First-principles data

DFT-PBE run on niobium diboride (NbB2) (space group P6/mmm, #191), keeping the MoB2 lattice finished: density of states within about 0.2 eV of the Fermi level = 0.334 states/eV per atom, mean Fermi velocity = 8.533 10⁵ m/s
DFT (LDA) run on AlB2-type yttrium diboride (space group P6/mmm, #191) finished: density of states within about 0.2 eV of the Fermi level = 0.334 states/eV per atom, mean Fermi velocity = 5.887 10⁵ m/s, shear modulus (Hill average) = 167.4 GPa, Young's modulus (Hill average) = 384.6 GPa, elastic constant C11 = 397.4 GPa, elastic constant C12 = 50.86 GPa